DFT results

When tetragonal As16CaSn8Zn7 (I-4) is calculated with HSEsol, the ρ_calc is 5.39 g/cc and the decomposition energy ΔEd (compound minus competing phases) is 43 meV atom⁻¹. We ran r2SCAN+rVV10 on cubic Li3Sb (Fm-3m) and found that its incompressibility is 34 GPa.